Sb-for-Si substitution at plane 2, site 1 (4-fold coordinated by Si) in a-Mo0.33Si0.67-on-Si contact sample 4 | r2SCAN (VASP, relaxed) | ΔE_seg (bulk reference) -0.68 eV | electron SBH shift -0.395 eV | dopant-induced volume change ΔV 8.33 Å^3
O→O hop of Ge across Si⁴⁺ at the (001) Si/SiO2 interface (model A, site 19, θ(Si–O–Si) = 144°, 155°) | HSE06 (VASP, on relaxed structures, cutoff ev: 600, fock grid: Normal, force limit: 0.015, spin orbit: False) | hop reaction energy (E_FS − E_IS) 1.24 eV